KAuC₂ (P4/mmm, #123), (110) surface plane, 14.9 Å thick film
functional: TPSS
EA: 2.81 eV

MgPbSnSe₃ (P3m1, #156), substitutional gallium on the tin site, 1 in every 4 substituted
functional: DFT-PBEsol
remark: doubtful
total magnetization of the cell: 0.212 μ_B
maximum spin magnetic moment on a single atom: 0.052 μ_B